trigonal intermetallic K2Ba6Pt3 (P-3m1)
functional: r²SCAN+rVV10
shear modulus: 5 GPa
Young's modulus: 12 GPa

monoclinic Te2Se (P21/c)
functional: r2SCAN meta-GGA
volume: 34.8 Å³ per atom

rhombohedral magnesium zinc selenide MgZnSe2 (R3m), temperature: 300, mass of: Zn, mass: 300.0
functional: Boltzmann equation in r²SCAN+rVV10, with Zn's mass set to 300
mean lattice thermal conductivity at 300 K by the Boltzmann equation in r2SCAN, with one element's mass changed: 5.88 W/(m K)
lattice thermal conductivity in its best direction at 300 K by the Boltzmann equation in r2SCAN, with one element's mass changed: 7.49 W/(m K)
lattice thermal conductivity in its worst direction at 300 K by the Boltzmann equation in r2SCAN, with one element's mass changed: 2.66 W/(m K)
ratio of the best direction's lattice thermal conductivity to the worst's at 300 K by the Boltzmann equation in r2SCAN, with one element's mass changed: 2.82
mean lattice thermal conductivity with one isotope of each element at 300 K by the Boltzmann equation in r2SCAN, with one element's mass changed: 6.29 W/(m K)
mean width of the phonons, as a share of their frequency, at 300 K by the Boltzmann equation in r2SCAN, with one element's mass changed: 0.85 %

cubic potassium indium silicide K3In3Si20 (Pm-3n)
functional: r2SCAN meta-GGA
bulk modulus: 70 GPa

Ag2Pd3Se4 (P21/c)
functional: HSE06 hybrid DFT
calculated least direct gap: 0.50 eV
density: 8.03 g/cm³
energy above competing phases: 7 meV/atom

PrH2 (Fm-3m)
functional: r2SCAN meta-GGA
resistivity at 300 K: 22.0 μΩ cm

rhombohedral gallium telluride Ga4Te5 (R32)
functional: HSE06 hybrid DFT
calculated band gap: 0.97 eV

rhombohedral intermetallic Sr2Mg2Cu3Zn12 (10-11) surface (R-3m)
functional: r2SCAN meta-GGA
surface energy: 0.94 J/m²

rhombohedral bismuth magnesium oxide BiMgO3 (R3)
functional: r2SCAN meta-GGA
volume: 12.6 Å³ per atom

orthorhombic vanadium chromium silicide V2CrSi (Ama2)
functional: r2SCAN meta-GGA
energy of formation: -0.44 eV per atom

cubic actinium chromium oxide AcCrO3 (Pm-3m)
functional: DFT (PBEsol)
shear modulus: 112 GPa
Young's modulus: 284 GPa

matlockite-type TbOCl
functional: HSE06 hybrid DFT
remark: 4f levels left out
calculated band gap: 6.42 eV

hexagonal intermetallic LiCoCu2 (P-6m2)
functional: r2SCAN meta-GGA
remark: the magnetic order is undecided
largest atomic moment: 1.90 μB
magnetisation: 0.00 T
size of the spin polarisation at Fermi level: 0.00 %
lead of parallel spins over the best other order: -2 meV per magnetic atom

GaSiCN (I212121)
functional: r2SCAN meta-GGA
volume: 10.7 Å³ per atom

orthorhombic lithium strontium beryllium silicide LiSrBeSi (Cmcm)
functional: r²SCAN+rVV10
energy of formation: -0.07 eV per atom

monoclinic CsInSb2As2 (C2)
functional: r²SCAN+rVV10
volume: 35.5 Å³ per atom

Y2ZnS4 (Fd-3m)
functional: an independent-particle absorption spectrum (r²SCAN+rVV10, shifted to HSE06's gap)
calculated height of the onset of absorption above the band gap: 1.39 eV
birefringence at 589 nm: 0.000
refractive index at 589 nm: 2.53

Mg6Pd3Sn (P-3m1), (11-20) surface
functional: r2SCAN meta-GGA
surface energy: 0.90 J/m²

monoclinic lutetium zirconium nitride Lu3ZrN4 (C2/m)
functional: r2SCAN meta-GGA
root-mean-square Fermi velocity: 8.05 10⁵ m/s
plasma frequency along a: 4.68 eV
plasma frequency along b: 4.72 eV
plasma frequency along c: 3.75 eV

red HgI2, carriers: both
functional: HSE06 hybrid DFT
electron mass in HSE06, in the lightest direction: 0.22 mₑ
electron mass in HSE06, in the heaviest direction: 0.26 mₑ
density-of-states mass of the electrons in HSE06: 0.22 mₑ
assured density-of-states mass of the electrons in HSE06: 0.22 mₑ
complexity factor of the electrons in HSE06: 0.9
assured complexity factor of the electrons in HSE06: 0.9

orthorhombic intermetallic CaRhSn2 (Cmcm)
functional: r²SCAN, for the best-conducting or the mean polarisation
remark: above a zero of ε1 at 1.67 eV that is too damped to count
energy of the lowest plasmon for the best-conducting or the mean polarisation: 14.65 eV

LaAcO2Te (Cmcm), (130) surface
functional: r²SCAN+rVV10
surface energy: 0.94 J/m²

tetragonal beryllium antimonide BeSb2 (I41/amd)
functional: r2SCAN meta-GGA
energy of formation: 0.56 eV per atom

Ba2Te7O16 (C2)
functional: PBE0
volume: 18.6 Å³ per atom